Calculated properties

GGA-PBEsol gives Ba3Lu2O7 in I4/mmm (under biaxial strain of +2% in the (110) plane) a density of states within about 0.4 eV of the Fermi energy of 0.940 states/eV per atom, a strain energy of 7.442 meV per atom and a mean in-plane normal stress in the tension-positive convention of 3.388 GPa. r²SCAN gives Y6NiPdAg4 in C2/m a density of states within about 0.4 eV of the Fermi energy of 0.655 states/eV per atom, an ω_max(Γ) of the simulation cell of 170.4 1/cm and a mixing energy relative to Y3PdAg2 and Y3NiAg2 in the P-3m1 structure of -0.990 meV per atom. rev-vdW-DF2 predicts that Sn7S2SeTe4 in R3m (constrained to the Ge7S2SeTe4 lattice) has a density of states within about 0.4 eV of the Fermi energy of 0.190 states/eV per atom. r²SCAN gives Y3ZnIn2 in P4/mmm a density of states within about 0.4 eV of the Fermi energy of 0.543 states/eV per atom and an ω_max(Γ) of the simulation cell of 189.4 1/cm. HSE12+SOC gives NbSi2C3 in P6_3mc a density of states within about 0.4 eV of the Fermi energy of 0.234 states/eV per atom. vdW-DF2 predicts that A15 Nb3Rh has a density of states within about 0.4 eV of the Fermi energy of 0.996 states/eV per atom. LDA predicts that CoGaGe in P4/nmm has a density of states within about 0.4 eV of the Fermi energy of 0.619 states/eV per atom, a DOS spin polarization near EF of 0.39 % and a maximum local spin moment of 0.164 Bohr magnetons. HSE gives Sc2CoGa in P4/mmm a density of states within about 0.4 eV of the Fermi energy of 0.346 states/eV per atom, a DOS spin polarization near EF of 16.49 % and a maximum local spin moment of 1.777 Bohr magnetons. LDA predicts that La6Sb2AsTe3 in C2/m has a density of states within about 0.4 eV of the Fermi energy of 0.506 states/eV per atom. HISS predicts that Ba6Na2CdIn3 in Immm has a density of states within about 0.4 eV of the Fermi energy of 0.751 states/eV per atom. vdW-DF3-opt2 predicts that Sn3Ge5 in I-42m has a density of states within about 0.4 eV of the Fermi energy of 0.466 states/eV per atom. r²SCAN gives Hf3Co6Al2In in Immm a density of states within about 0.4 eV of the Fermi energy of 0.424 states/eV per atom, a DOS spin polarization near EF of 47.48 %, an ω_max(Γ) of the simulation cell of 309.8 1/cm, a maximum local spin moment of 0.801 Bohr magnetons and a mixing energy relative to HfCo2Al and HfCo2In in the Fm-3m structure of 6.294 meV per atom. r²SCAN predicts that LaCoPtAs2 in I-4m2 has a density of states within about 0.4 eV of the Fermi energy of 0.474 states/eV per atom, a DOS spin polarization near EF of -11.95 % and a maximum local spin moment of 1.647 Bohr magnetons. r²SCAN predicts that SrCdCu4O6 in Pmm2 (+3.6% biaxial strain in the (001) plane) has a density of states within about 0.4 eV of the Fermi energy of 0.309 states/eV per atom, a strain energy of 25.05 meV per atom and a mean in-plane normal stress in the tension-positive convention of 9.092 GPa. GGA-PBEsol gives V4Au3 in P6/mmm a density of states within about 0.4 eV of the Fermi energy of 1.305 states/eV per atom, an isotropic shear modulus μ (Hill approximation) of 66.30 GPa, a Young's modulus E in the Hill approximation of 177.7 GPa, an elastic constant C11 of 272.5 GPa, an elastic constant C12 of 187.3 GPa and an elastic constant C13 of 112.9 GPa. optB88-vdW predicts that ZrTiTa4Mo6 in C2/m has a density of states within about 0.4 eV of the Fermi energy of 1.030 states/eV per atom. HSE12s gives CrCo3Ni in Cm (remark: doubtful: it relaxed to a cell whose proportions differ from the given one's by over 8%) a density of states within about 0.4 eV of the Fermi energy of 0.227 states/eV per atom, a DOS spin polarization near EF of 25.72 % and a maximum local spin moment of 3.804 Bohr magnetons. r²SCAN predicts that Cr4Ni in Fmmm has a density of states within about 0.4 eV of the Fermi energy of 0.841 states/eV per atom. GGA-PBEsol gives MgZn5Te6 in P-31m a density of states within about 0.4 eV of the Fermi energy of 0.330 states/eV per atom, an isotropic shear modulus μ (Hill approximation) of 10.50 GPa, a Young's modulus E in the Hill approximation of 29.78 GPa, an ω_max(Γ) of the simulation cell of 216.5 1/cm, a VRH Poisson's ratio of 0.418 and a longitudinal sound velocity vl (polycrystalline) of 3.356 km/s. HSE06+D3(BJ) gives HfV2S2Se3Te in Cm a density of states within about 0.4 eV of the Fermi energy of 0.232 states/eV per atom, a DOS spin polarization near EF of 8.94 %, a maximum local spin moment of 1.552 Bohr magnetons and a mixing energy relative to Hf3S2Se3Te and V3S2Se3Te in the Cm structure of 35.14 meV per atom. WC predicts that HfGe in Pnma has a density of states within about 0.4 eV of the Fermi energy of 0.274 states/eV per atom. HSE predicts that W2GeP in Cmm2 has a density of states within about 0.4 eV of the Fermi energy of 0.277 states/eV per atom. LDA predicts that Sc3SiTe2 in C2/m has a density of states within about 0.4 eV of the Fermi energy of 0.438 states/eV per atom. HSE gives KInS in Pnma a density of states within about 0.4 eV of the Fermi energy of 0.125 states/eV per atom, an isotropic shear modulus μ (Hill approximation) of 10.62 GPa, a Young's modulus E in the Hill approximation of 28.56 GPa, a VRH Poisson's ratio of 0.344, a longitudinal sound velocity vl (polycrystalline) of 3.462 km/s and an isotropic aggregate VS of 1.687 km/s. GGA-PBEsol predicts that Hf2ZrZn3Al6 in C2/m has a density of states within about 0.4 eV of the Fermi energy of 0.270 states/eV per atom, an isotropic shear modulus μ (Hill approximation) of 83.74 GPa, a Young's modulus E in the Hill approximation of 201.8 GPa, an ω_max(Γ) of the simulation cell of 354.1 1/cm, a mixing energy relative to HfZnAl2 and ZrZnAl2 in the P4/mmm structure of 0.029 meV per atom and a VRH Poisson's ratio of 0.205. r2SCAN+SOC predicts that PtB in I4/mmm has a density of states within about 0.4 eV of the Fermi energy of 0.109 states/eV per atom. PBEsol+SOC gives Fe2Pd3Zn in P4/mmm a density of states within about 0.4 eV of the Fermi energy of 0.664 states/eV per atom, a maximum local spin moment of 2.995 Bohr magnetons and a maximum on-site orbital magnetic moment (absolute value) of 0.076 Bohr magnetons. GGA-PBEsol gives Rh4As4Te3S in Cm (constrained to the Rh4As4Se3S lattice) a density of states within about 0.4 eV of the Fermi energy of 0.117 states/eV per atom. rVV10 predicts that HfZr2Se3Te3 in P31m has a density of states within about 0.4 eV of the Fermi energy of 0.274 states/eV per atom, an isotropic shear modulus μ (Hill approximation) of 19.71 GPa, a Young's modulus E in the Hill approximation of 48.88 GPa, an ω_max(Γ) of the simulation cell of 216.6 1/cm, a mixing energy relative to ZrSeTe and HfSeTe in the P3m1 structure of -0.116 meV per atom and a VRH Poisson's ratio of 0.240. WC gives Sc3SiO in Pm-3m a density of states within about 0.4 eV of the Fermi energy of 0.857 states/eV per atom and an ω_max(Γ) of the simulation cell of 544.1 1/cm. N12 predicts that La2AsTe in C2/m has a density of states within about 0.4 eV of the Fermi energy of 0.626 states/eV per atom. BLYP gives Nb3V2Ge in Cmmm a density of states within about 0.4 eV of the Fermi energy of 1.042 states/eV per atom.